| Formula | Symmetry | Theory | Result |
|---|---|---|---|
| Bi2InS4Cl | C2/m, #12 | r2SCAN meta-GGA | ion-clamped dielectric constant 9.08 |
| Ga3S4 | Pnnm, #58 | r2SCAN meta-GGA | ion-clamped dielectric constant 5.68; minimum optical phonon frequency at q = 0 18 cm⁻¹; highest zone-centre vibrational frequency including the LO shift 444 cm⁻¹ |
| CsLu(CO3)2 | R-3m | HSE06 hybrid DFT | ion-clamped dielectric constant 2.51; minimum optical phonon frequency at q = 0 18 cm⁻¹; highest zone-centre vibrational frequency including the LO shift 1615 cm⁻¹ |
| vacancy-ordered double perovskite rubidium hexachlorotellurate | - | r2SCAN meta-GGA | ion-clamped dielectric constant 3.32 |
| Ba2PdTe | R-3m, #166 | r2SCAN meta-GGA | ion-clamped dielectric constant 8.48 |
| K2AlF5 (potassium pentafluoroaluminate) | P4/mmm, #123 | r2SCAN meta-GGA | ion-clamped dielectric constant 1.83 |
| BeGa2O4 | P21/m, #11 | r2SCAN meta-GGA | ion-clamped dielectric constant 3.15; minimum optical phonon frequency at q = 0 79 cm⁻¹; highest zone-centre vibrational frequency including the LO shift 916 cm⁻¹ |
| NbC2O4 | Cm, #8 | r2SCAN meta-GGA | ion-clamped dielectric constant 4.21 |
| NaLi3(BF4)4 | P2/m | r2SCAN meta-GGA | ion-clamped dielectric constant 1.79; lowest optic-mode frequency ω_opt,min 60 cm⁻¹; highest zone-centre vibrational frequency including the LO shift 1205 cm⁻¹; Pekar factor 1/ε∞ − 1/ε_0 0.388 |
| Ruddlesden-Popper Sr2HfO4 | I4/mmm, #139 | HSE06 hybrid DFT | ion-clamped dielectric constant 3.62; minimum optical phonon frequency at q = 0 45 cm⁻¹; highest zone-centre vibrational frequency including the LO shift 735 cm⁻¹ |
| K2BaSnS4 | Cm, #8 | r2SCAN meta-GGA | ion-clamped dielectric constant 4.33 |
| Cs2TeI2Cl4 | C2/m | r2SCAN meta-GGA | ion-clamped dielectric constant 3.89 |